Computed values

According to DFT-PBEsol, Co3Ge (Cmcm) (spins ferromagnetic) has a net moment of 0.74 μB per atom. At the DFT-PBEsol level, AgCu2O4 (P2/m) shows a density of 5.847 g/cm³ and a mean distance to the nearest neighbour of 1.872 Å. At the DFT-HSE06 level, SnGe2C3Si2 (P1) (-2.4% biaxial strain in the (001) plane) shows a longest distance from Si to its first shell of neighbours of 1.949 Å and a strain normal to the (001) plane of 1.829 %. According to DFT-r2SCAN, Cs$_2$ScI$_5$ (P4/mmm) (remark: doubtful) has a mean electron mass of 2.62 electron masses. At the PET-OMat-S+D3(BJ) (machine-learned potential) level, MgCdZn4Se6 (P3m1) (-2.25% uniaxial strain along [1-100]) shows a volume of 23.9 Å³ per atom. At the rev-vdW-DF2 level, GeAs$_4$S$_7$ (P-3m1) (remark: doubtful) shows a hole mass (harmonic mean over directions) of 0.479 m_e. According to DFT-r2SCAN, MgLa$_2$TaO$_6$ (R-3) (biaxially strained by -3% in the (11-20) plane, cell otherwise fixed) has a density of states within about 0.2 eV of the Fermi level of 0.363 states/eV per atom, an energy relative to the unstrained cell of 29.66 meV/atom and a mean in-plane stress, positive in tension of -13.12 GPa. At the DFT-PBEsol level, CaHOBr (P6$_3$mc) shows an energy of formation of -2.11 eV per atom. According to DFT-HSE06, BaSrPt$_2$Ga$_3$ (Cm) has a theoretical band gap of 0.00 eV. According to r2SCAN+D3(BJ), TiCl$_2$ (titanium(II) chloride) (Fmm2) (under biaxial strain of -0.5% in the (010) plane) (remark: doubtful) has a mean electron mass of 1.12 electron masses. At the DFT (LDA) level, VNO2F6 (Cmmm) (at 1 GPa) shows a volume of 10.2 Å³ per atom. At the MVS level, BeCdHgSe$_3$ (P3m1) shows a mean electron mass of 0.16 electron masses. According to DFT-r2SCAN, MgIrRhAl (F-43m) (under biaxial strain of +1% in the (001) plane) has a density of states within about 0.2 eV of the Fermi level of 0.247 states/eV per atom, a mean Fermi velocity of 9.947 10⁵ m/s, an energy relative to the unstrained cell of 3.021 meV/atom and a mean in-plane stress, positive in tension of 3.570 GPa. At the DFT-PBEsol level, Cd6S2SeTe3 (P3m1) (-1% uniaxial strain along [0001]) shows an energy relative to the unstrained cell of 0.610 meV/atom and a uniaxial stress, positive in tension of -0.566 GPa. According to N12, Cd$_2$Hg$_2$ZnSe$_5$ (I-4m2) (ε_[001] = +1%, uniaxial) has an energy relative to the unstrained cell of 0.180 meV/atom and a uniaxial stress, positive in tension of 0.293 GPa. According to PET-OMat-S (machine-learned potential), NbPt$_6$Sn (P4/mmm) has an energy of formation of -0.50 eV per atom.